formula  space group  functional  calculated smallest direct gap [eV]
AsAuBa2  R3m  GW (G₀W₀@r2SCAN)  1.217
zinc hexafluorotitanate  Fm-3m  HSE06  6.678